| Formula | System | Theory | Remark | Result |
|---|---|---|---|---|
| amorphous In-Ga-Zn oxide (In:Ga:Zn = 1:3:6) | O atom (bonded to 1 In and 3 Zn; 2.58 Å from the defect) at interstitial H (charge -1; as H on metal; nearest metals Zn at 1.7 Å, Zn at 1.8 Å, Zn at 1.9 Å, Zn at 2.4 Å and Ga at 3.1 Å) | r2SCAN | such values missed their lab check; a learned potential made the glass; usually not the lowest form at this charge; includes a lasting rearrangement of the glass | oxygen-17 quadrupolar coupling C_Q 2.33 MHz; EFG asymmetry parameter η 0.45 |
| In-Ga-Zn oxide (amorphous, 5:1:3 metal atomic ratio) | O atom (bonded to 2 In, 1 Ga and 1 Zn; 3.16 Å from the defect) at an O vacancy holding two H (charge 0; as two H on metals; the missing O was bonded to 2 In, 1 Ga and 1 Zn; nearest metals Zn at 2.1 Å, Ga at 2.1 Å, In at 2.2 Å, In at 2.3 Å and In at 3.4 Å) | HSE06 on r2SCAN geometries | such values missed their lab check; a learned potential made the glass | oxygen-17 quadrupolar coupling C_Q 3.72 MHz |
| In-Ga-Zn oxide (amorphous, 5:1:6 metal atomic ratio) | O atom (bonded to 1 In and 3 Zn; 3.09 Å from the defect) at interstitial H (charge -1; as a hydroxyl; nearest metals Zn at 2.3 Å, In at 2.5 Å, Ga at 2.8 Å, In at 3.0 Å and Zn at 3.2 Å) | HSE06 on r2SCAN geometries | such values missed their lab check; a learned potential made the glass; it may ionize in a larger cell; metals trap two of the electrons, and in HSE06 such forms are almost never as stable as charge +1; includes a lasting rearrangement of the glass | oxygen-17 quadrupolar coupling C_Q 2.55 MHz |
| amorphous In-Ga-Zn oxide (In:Ga:Zn = 2:1:1) | O atom (bonded to 1 In, 1 Ga and 1 Zn; to 2 In, 1 Ga and 1 Zn without the defect; 3.31 Å from the defect) at an O vacancy (charge 0; the missing O was bonded to 2 In, 1 Ga and 1 Zn; nearest metals Ga at 2.2 Å, Zn at 2.2 Å, In at 2.3 Å, In at 2.6 Å and In at 3.0 Å) | LAK on r2SCAN geometries | such values missed their lab check; a learned potential made the glass; includes a lasting rearrangement of the glass | oxygen-17 quadrupolar coupling C_Q 5.12 MHz |
| amorphous In-Zn oxide (In:Zn = 5:1) | O atom (bonded to 3 In and 1 Zn; 3.46 Å from the defect) at interstitial H (charge -1; as a hydroxyl; nearest metals In at 2.6 Å, In at 2.8 Å, In at 2.8 Å, In at 2.8 Å and In at 2.8 Å) | r2SCAN | such values missed their lab check; a learned potential made the glass; it may ionize in a larger cell; metals trap two of the electrons, and in HSE06 such forms are almost never as stable as charge +1; includes a lasting rearrangement of the glass | oxygen-17 quadrupolar coupling C_Q 3.47 MHz; EFG asymmetry parameter η 0.41 |
| In-Ga-Zn oxide (amorphous, 1:4:1 metal atomic ratio) | O atom (bonded to 1 In and 2 Ga at 1.85 to 2.09 Å), sample 8, generated by quenching, no defect introduced | HSE06 on r2SCAN geometries | such values missed their lab check; a learned potential made the glass | oxygen-17 quadrupolar coupling C_Q 5.82 MHz |
| amorphous Ga-Zn mixed oxide with a molar Ga-to-Zn ratio of 1:1 | O atom (bonded to 1 Ga and 2 Zn; 3.72 Å from the defect) at an O vacancy (charge +2; the missing O was bonded to 2 Ga and 1 Zn; nearest metals Zn at 2.1 Å, Ga at 2.1 Å, Ga at 2.5 Å, Ga at 3.1 Å and Ga at 3.7 Å) | r2SCAN | such values missed their lab check; a learned potential made the glass; includes a lasting rearrangement of the glass | oxygen-17 quadrupolar coupling C_Q 5.27 MHz; EFG asymmetry parameter η 0.60 |
| a-InGaZnO4 (cooling rate 3 K/ps) | O atom (bonded to 1 In, 1 Ga and 2 Zn at 1.87 to 2.37 Å), sample 6, generated by quenching, no defect introduced | HSE06 on r2SCAN geometries | such values missed their lab check; a learned potential made the glass | oxygen-17 quadrupolar coupling C_Q 3.00 MHz |
| amorphous In-Ga-Zn oxide (In:Ga:Zn = 3:2:1) | O atom (bonded to 1 In, 1 Ga and 1 Zn; 3.46 Å from the defect) at an O vacancy (charge +2; the missing O was bonded to 1 In, 2 Ga and 1 Zn; nearest metals In at 2.3 Å, Ga at 2.3 Å, Ga at 2.4 Å, Zn at 2.9 Å and Ga at 3.0 Å) | LAK on r2SCAN geometries | such values missed their lab check; a learned potential made the glass; the sign means little, as η is near 1 | oxygen-17 quadrupolar coupling C_Q 3.94 MHz |
| In-Ga-Zn oxide (amorphous, 2:1:2 metal atomic ratio) | O atom (neighbours Ga at 1.87 Å (which has 5 O), Zn at 1.88 Å (4 O), Zn at 1.90 Å (5 O); 3.7 Å from the defect) at an O vacancy holding one H (charge +1; as H on metal; the missing O was bonded to 1 In and 3 Zn; nearest metals Zn at 1.9 Å, Zn at 2.3 Å, Zn at 2.5 Å, In at 2.8 Å and Zn at 3.8 Å) | HSE06 on r2SCAN geometries | such values missed their lab check; a learned potential made the glass | oxygen-17 quadrupolar coupling C_Q 4.55 MHz; EFG asymmetry parameter η 0.34 |
| amorphous Ga-Zn mixed oxide with a molar Ga-to-Zn ratio of 2:1 | O atom (bonded to 1 Ga and 2 Zn; 2.68 Å from the defect) at an O vacancy with one H 3.4 Å away (charge +1; as H on metal; the missing O was bonded to 2 Ga and 1 Zn; the metals nearest to the vacant site are Ga at 1.7 Å, Ga at 2.0 Å, Zn at 2.1 Å, Ga at 3.3 Å and Zn at 3.4 Å) | HSE06 on r2SCAN geometries | such values missed their lab check; a learned potential made the glass | oxygen-17 quadrupolar coupling C_Q 5.53 MHz |
| In2O3 (amorphous) | O atom (bonded to 4 In; 3.09 Å from the defect) at an O vacancy with one H 2.1 Å away (charge -1; as H on metal; the missing O was bonded to 3 In; the metals nearest to the vacant site are In at 1.6 Å, In at 1.8 Å, In at 2.1 Å, In at 3.6 Å and In at 3.8 Å) | LAK on r2SCAN geometries | such values missed their lab check; a learned potential made the glass; it may ionize in a larger cell; metals trap two of the electrons, and in HSE06 such forms are almost never as stable as charge +1 | oxygen-17 quadrupolar coupling C_Q -1.78 MHz |
| Ga2O3 (amorphous) | O atom (bonded to 3 Ga; 2.70 Å from the defect) at an O vacancy with one H 2.5 Å away (charge -1; as H on metal; the missing O was bonded to 3 Ga; the metals nearest to the vacant site are Ga at 1.1 Å, Ga at 1.6 Å, Ga at 2.5 Å, Ga at 3.1 Å and Ga at 3.4 Å) | HSE06 on r2SCAN geometries | such values missed their lab check; a learned potential made the glass; metals trap two of the electrons | oxygen-17 quadrupolar coupling C_Q 5.95 MHz |
| In-Ga-Zn oxide (amorphous, 2:3:1 metal atomic ratio) | O atom (bonded to 1 In and 2 Ga; 2.35 Å from the defect) at interstitial H (charge -1; as H on metal; nearest metals Ga at 1.6 Å, Ga at 2.3 Å, Ga at 2.5 Å, Ga at 2.7 Å and Ga at 3.0 Å) | HSE06 on r2SCAN geometries | such values missed their lab check; a learned potential made the glass; usually not the lowest form at this charge | oxygen-17 quadrupolar coupling C_Q 6.51 MHz |
| In-Ga-Zn oxide (amorphous, 10:1:1 metal atomic ratio) | O atom (bonded to 4 In; 2.46 Å from the defect) at an O vacancy (charge +2; the missing O was bonded to 3 In; nearest metals In at 1.8 Å, In at 2.4 Å, In at 2.5 Å, In at 3.2 Å and In at 3.3 Å) | HSE06 on r2SCAN geometries | such values missed their lab check; a learned potential made the glass; the sign means little, as η is near 1 | oxygen-17 quadrupolar coupling C_Q -2.08 MHz |
| amorphous Ga-Zn mixed oxide with a molar Ga-to-Zn ratio of 1:2 | O atom (bonded to 2 Ga and 2 Zn; 2.80 Å from the defect) at an O vacancy (charge +2; the missing O was bonded to 1 Ga and 3 Zn; nearest metals Zn at 2.1 Å, Ga at 2.3 Å, Zn at 2.5 Å, Zn at 2.7 Å and Zn at 2.9 Å) | r2SCAN | such values missed their lab check; a learned potential made the glass; includes a lasting rearrangement of the glass | oxygen-17 quadrupolar coupling C_Q -3.86 MHz; EFG asymmetry parameter η 0.72 |
| amorphous Ga-Zn mixed oxide with a molar Ga-to-Zn ratio of 5:1 | O atom (bonded to 3 Ga and 1 Zn; 3.73 Å from the defect) at interstitial H (charge +1; as a hydroxyl; nearest metals Ga at 2.3 Å, Ga at 2.5 Å, Zn at 2.6 Å, Ga at 2.6 Å and Zn at 3.1 Å) | r2SCAN | such values missed their lab check; a learned potential made the glass | oxygen-17 quadrupolar coupling C_Q 2.36 MHz; EFG asymmetry parameter η 0.78 |
| amorphous In-Ga-Zn oxide (In:Ga:Zn = 2:1:3) | O atom (bonded to 2 Ga and 1 Zn; 3.30 Å from the defect) at interstitial H (charge +1; as a hydroxyl; nearest metals Zn at 2.6 Å, Ga at 2.8 Å, In at 2.8 Å, In at 2.8 Å and Ga at 2.9 Å) | r2SCAN | such values missed their lab check; a learned potential made the glass; includes a lasting rearrangement of the glass | oxygen-17 quadrupolar coupling C_Q 4.02 MHz; EFG asymmetry parameter η 0.87 |
| amorphous Ga-Zn mixed oxide with a molar Ga-to-Zn ratio of 1:5 | O atom (bonded to 2 Ga and 1 Zn at 1.82 to 2.00 Å), sample 7, generated by quenching, no defect introduced | HSE06 on r2SCAN geometries | such values missed their lab check; a learned potential made the glass | oxygen-17 quadrupolar coupling C_Q 4.92 MHz |
| amorphous In-Zn mixed oxide with a molar In-to-Zn ratio of 1:3 | O atom (bonded to 4 Zn; 2.98 Å from the defect) at an O vacancy (charge +2; the missing O was bonded to 1 In and 3 Zn; nearest metals Zn at 2.4 Å, In at 2.4 Å, Zn at 2.5 Å, Zn at 2.7 Å and Zn at 2.9 Å) | HSE06 on r2SCAN geometries | such values missed their lab check; a learned potential made the glass | oxygen-17 quadrupolar coupling C_Q -1.84 MHz |
| In-Ga-Zn oxide (amorphous, 1:2:1 metal atomic ratio) | O atom (bonded to 1 In, 1 Ga and 1 Zn; 3.04 Å from the defect) at an O vacancy holding one H (charge +1; as H on metal; the missing O was bonded to 1 In and 2 Ga; nearest metals Ga at 1.9 Å, In at 2.1 Å, Ga at 2.4 Å, Zn at 2.8 Å and In at 3.6 Å) | HSE06 on r2SCAN geometries | such values missed their lab check; a learned potential made the glass | oxygen-17 quadrupolar coupling C_Q 6.29 MHz |
| In-Ga-Zn oxide (amorphous, 1:3:2 metal atomic ratio) | O atom (bonded to 1 In and 2 Zn; 2.77 Å from the defect) at an O vacancy (charge +2; the missing O was bonded to 2 In, 1 Ga and 1 Zn; nearest metals Zn at 2.2 Å, In at 2.3 Å, In at 2.3 Å, Ga at 2.9 Å and Ga at 3.2 Å) | HSE06 on r2SCAN geometries | such values missed their lab check; a learned potential made the glass | oxygen-17 quadrupolar coupling C_Q 3.40 MHz |
| In-Ga-Zn oxide (amorphous, 1:1:2 metal atomic ratio) | O atom (bonded to 2 In and 2 Zn; 2.86 Å from the defect) at an O vacancy (charge 0; the missing O was bonded to 2 In, 1 Ga and 1 Zn; nearest metals Ga at 1.6 Å, In at 1.9 Å, Zn at 2.3 Å, In at 2.7 Å and Ga at 3.0 Å) | HSE06 on r2SCAN geometries | such values missed their lab check; a learned potential made the glass; includes a lasting rearrangement of the glass | oxygen-17 quadrupolar coupling C_Q 1.97 MHz |
| amorphous In-Ga mixed oxide with a molar In-to-Ga ratio of 1:5 | O atom (bonded to 3 Ga; 3.60 Å from the defect) at interstitial H (charge +1; as a hydroxyl; nearest metals Ga at 2.4 Å, Ga at 2.5 Å, Ga at 2.7 Å, Ga at 2.7 Å and In at 3.5 Å) | LAK on r2SCAN geometries | such values missed their lab check; a learned potential made the glass; includes a lasting rearrangement of the glass | oxygen-17 quadrupolar coupling C_Q 6.65 MHz |
| amorphous In-Zn mixed oxide with a molar In-to-Zn ratio of 1:5 | O atom (bonded to 2 In and 2 Zn; 3.40 Å from the defect) at an O vacancy with one H 3.5 Å away (charge -1; as H on metal; the missing O was bonded to 1 In and 3 Zn; the metals nearest to the vacant site are In at 1.6 Å, Zn at 1.9 Å, Zn at 2.6 Å, Zn at 2.6 Å and Zn at 3.0 Å) | r2SCAN | such values missed their lab check; a learned potential made the glass; metals trap two of the electrons, and in HSE06 such forms are almost never as stable as charge +1; includes a lasting rearrangement of the glass | oxygen-17 quadrupolar coupling C_Q 1.40 MHz; EFG asymmetry parameter η 0.85 |
| amorphous In-Ga mixed oxide with a molar In-to-Ga ratio of 1:2 | O atom (bonded to 1 In and 2 Ga at 1.89 to 2.06 Å), sample 3, generated by quenching, no defect introduced | HSE06 on r2SCAN geometries | such values missed their lab check; a learned potential made the glass | oxygen-17 quadrupolar coupling C_Q 4.80 MHz |
| amorphous In-Ga mixed oxide with a molar In-to-Ga ratio of 1:1 | O atom (bonded to 3 In; to 3 In and 1 Ga without the defect; 2.26 Å from the defect) at an O vacancy with one H 3.2 Å away (charge -1; as H on metal; the missing O was bonded to 3 In and 1 Ga; the metals nearest to the vacant site are Ga at 1.7 Å, In at 1.8 Å, In at 2.5 Å, Ga at 3.6 Å and Ga at 3.7 Å) | HSE06 on r2SCAN geometries | such values missed their lab check; a learned potential made the glass; metals trap two of the electrons, and in HSE06 such forms are almost never as stable as charge +1 | oxygen-17 quadrupolar coupling C_Q 4.21 MHz |
| amorphous In-Ga mixed oxide with a molar In-to-Ga ratio of 3:1 | O atom (bonded to 4 In; 2.39 Å from the defect) at interstitial H (charge -1; as H on metal; nearest metals In at 2.0 Å, In at 2.1 Å, In at 2.1 Å, In at 2.4 Å and In at 4.0 Å) | HSE06 on r2SCAN geometries | such values missed their lab check; a learned potential made the glass; usually not the lowest form at this charge | oxygen-17 quadrupolar coupling C_Q -1.86 MHz |
| In-Ga-Zn oxide (amorphous, 3:1:1 metal atomic ratio) | O atom (bonded to 3 In and 1 Zn; 2.95 Å from the defect) at an O vacancy (charge +2; the missing O was bonded to 2 In and 1 Ga; nearest metals Ga at 1.7 Å, In at 2.1 Å, In at 2.3 Å, In at 3.2 Å and Ga at 3.3 Å) | r2SCAN | such values missed their lab check; a learned potential made the glass | oxygen-17 quadrupolar coupling C_Q 1.10 MHz; EFG asymmetry parameter η 0.77 |
| amorphous In-Ga mixed oxide with a molar In-to-Ga ratio of 2:1 | O atom (bonded to 2 In and 1 Ga; 3.93 Å from the defect) at interstitial H (charge +1; as a hydroxyl; nearest metals In at 2.4 Å, In at 2.4 Å, In at 3.0 Å, Ga at 3.1 Å and Ga at 3.1 Å) | HSE06 on r2SCAN geometries | such values missed their lab check; a learned potential made the glass | oxygen-17 quadrupolar coupling C_Q 3.37 MHz |
| amorphous In-Zn mixed oxide with a molar In-to-Zn ratio of 1:2 | O atom (bonded to 1 In and 3 Zn; 3.04 Å from the defect) at an O vacancy (charge 0; the missing O was bonded to 2 In and 2 Zn; nearest metals In at 1.8 Å, Zn at 1.8 Å, Zn at 2.5 Å, In at 2.7 Å and Zn at 3.1 Å) | r2SCAN | such values missed their lab check; a learned potential made the glass | oxygen-17 quadrupolar coupling C_Q 1.93 MHz; EFG asymmetry parameter η 0.74 |
| amorphous In-Zn oxide (In:Zn = 1:1) | O atom (neighbours Zn at 1.99 Å (which has 4 O), In at 2.13 Å (5 O), In at 2.14 Å (5 O), In at 2.15 Å (5 O); 2.81 Å from the defect) at an O vacancy (charge +2; the missing O was bonded to 3 In and 1 Zn; nearest metals In at 2.0 Å, Zn at 2.2 Å, In at 2.4 Å, In at 2.5 Å and In at 3.5 Å) | HSE06 on r2SCAN geometries | such values missed their lab check; a learned potential made the glass | oxygen-17 quadrupolar coupling C_Q 1.55 MHz; EFG asymmetry parameter η 0.62 |